First-principles data

Compound & Symmetry & System & Method & Mode frequency (harmonic) [cm-1] & Harmonic vibrational frequency (64-site supercell, single k-point) [cm-1] & Vibrational frequency in the harmonic approximation with the defect's C labelled as ¹³C rather than ¹²C [cm-1] \\
\hline
diamond-cubic Ge & Fd-3m & C on Ge's site next to S on Ge's site, at the measured lattice, charge +1, C3v symmetry, local vibrational mode: the highest of 2, 2-fold degenerate & r2SCAN & 621 & 634 & 598 \\